Calculated properties

r²SCAN gives an O atom (bonded to 2 Ga and 2 Zn; to 1 In, 2 Ga and 2 Zn without the defect; 2.69 Å from the defect) at an O vacancy holding one H (charge -1; as H on metal; the missing O was bonded to 1 In and 3 Ga; nearest metals Ga at 2.0 Å, Ga at 2.2 Å, Ga at 2.5 Å, In at 2.5 Å and In at 2.9 Å) in InGaZnO4 in the amorphous state (remark: not checked against measurements; a learned potential made the glass; metals trap two of the electrons, and in HSE06 such forms are almost never as stable as charge +1; without the cell's charged background, about 0.2 eV higher per unit of positive charge; with the core hole its sign may differ) an initial-state O 1s binding energy relative to the average for oxygen in the defect-free film of -0.05 eV and a defect-induced initial-state shift in the O 1s binding energy of the same atom of 0.04 eV.
r²SCAN gives an O atom (bonded to 3 Ga; 3.90 Å from the defect) at an O vacancy holding two H (charge +2; as one H on metal and a hydroxyl; the missing O was bonded to 3 Ga; nearest metals Ga at 1.8 Å, Ga at 1.9 Å, Ga at 2.2 Å, Ga at 3.4 Å and Ga at 3.7 Å) in amorphous gallium-zinc oxide (5:1 Ga:Zn) (remark: not checked against measurements; a learned potential made the glass; without the cell's charged background, about 0.2 eV higher per unit of positive charge; with the core hole its sign may differ) an initial-state O 1s binding energy relative to the average for oxygen in the defect-free film of 0.26 eV and a defect-induced initial-state shift in the O 1s binding energy of the same atom of 0.05 eV.